compound  symmetry  case  theory  remark  result
orthorhombic ordered Hf₀.₇₅Zr₀.₂₅O₂  No. 38  uniaxial strain ∥ [010]: -2.4%  PBE  doubtful: it includes the strain energy of another functional's geometry  energy relative to the unstrained cell 10.13 meV/atom
BaSe3  P-421m  +0.75% biaxial strain in the (001) plane  PBEsol  -  energy relative to the unstrained cell 0.664 meV/atom; mean in-plane stress, positive in tension 0.559 GPa
cubic BeO  No. 216  ε_biax = -1.6% in the (111) plane  PBE  -  energy relative to the unstrained cell 6.552 meV/atom; mean in-plane stress, positive in tension -9.212 GPa
AlN  -  uniaxial strain ∥ [112̄0]: -0.75%  PBEsol  -  energy relative to the unstrained cell 0.611 meV/atom; uniaxial stress, positive in tension -2.426 GPa
tetragonal TaP  No. 109  uniaxial strain ∥ [100]: -2.4%  LDA  -  energy relative to the unstrained cell 7.979 meV/atom; uniaxial stress, positive in tension -6.896 GPa
In5Sb4Bi  R3m  +2.25% uniaxial strain along [0001], other dimensions held  PBEsol  -  energy relative to the unstrained cell 3.997 meV/atom; uniaxial stress, positive in tension 1.599 GPa
wurtzite ZnSe  No. 186  ε_biax = +3% in the (0001) plane  r2SCAN  -  energy relative to the unstrained cell 15.86 meV/atom; mean in-plane stress, positive in tension 3.674 GPa
rhombohedral ScAlIn₂O₆  No. 146  ε_biax = +2.4% in the (101̄0) plane  PET-OMAD-S (machine-learned potential)  -  energy relative to the unstrained cell 11.37 meV/atom; mean in-plane stress, positive in tension 6.556 GPa
MgZnSi2O6  Cm  +1.5% biaxial strain in the (100) plane  rigid-ion Morse (force field)  -  energy relative to the unstrained cell 3.972 meV/atom; mean in-plane stress, positive in tension 4.223 GPa
In2Ga3As5  R3m  +1.5% biaxial strain in the (0001) plane, other dimensions held  PBEsol  -  energy relative to the unstrained cell 5.015 meV/atom; mean in-plane stress, positive in tension 2.082 GPa
tetragonal RbCuTiN₂  No. 115  ε_biax = +1.6% in the (110) plane  PBEsol  -  energy relative to the unstrained cell 4.505 meV/atom; mean in-plane stress, positive in tension 2.800 GPa
In3GaAs4  P-43m  +1.6% uniaxial strain along [111]  PBE+D3  -  energy relative to the unstrained cell 1.716 meV/atom; uniaxial stress, positive in tension 1.420 GPa